RPA@r2SCAN predicts that TeSe [F-43m, cubic] (remark: doubtful: it includes the strain energy of another functional's geometry) has a relative total energy (P1 phase taken as zero) of 650.5 meV per atom.
OFR2 gives AlSe2 [P-3m1, trigonal] (remark: doubtful: it includes the strain energy of another functional's geometry) a relative total energy (P1 phase taken as zero) of 78.92 meV per atom.
BKS (force field) predicts that fluorite-type silica has a relative total energy (P1 phase taken as zero) of 586.0 meV per atom.
SevenNet-0 (machine-learned potential) gives MoSeTe [C2/m, monoclinic] (remark: doubtful: it includes the strain energy of another functional's geometry) a relative total energy (P1 phase taken as zero) of -50.51 meV per atom.